Simulation summary

[PET-OMat-S (machine-learned potential)] In3PSb2 (P3m1, No. 156): lowest ω_opt(Γ) (< 0 if imaginary) = 26.96 cm^-1
[GGA-PBEsol] GaAl2 (I4/mmm, No. 139): lowest ω_opt(Γ) (< 0 if imaginary) = 84.13 cm^-1